{"compound": "Ir2SnPb3", "space_group": "Pn-3m", "method": "DFT-HSE06", "E_f [eV/atom]": -0.01}
{"compound": "monoclinic BaCO3", "method": "DFT-PBEsol", "E_f [eV/atom]": -2.35, "expt.": "BaCO3 (witherite, Pnma): formation enthalpy = -1210.9 kJ/mol (298 K)"}
{"compound": "AuSiAs", "space_group": "R3m", "method": "PET-MAD-S 1.6+D3(BJ) (machine-learned potential)", "E_f [eV/atom]": -0.06}
{"compound": "Fr2TlInCl6", "space_group": "Fm-3m", "method": "PBEsol+D3(BJ)-ATM+SOC", "E_f [eV/atom]": -1.58}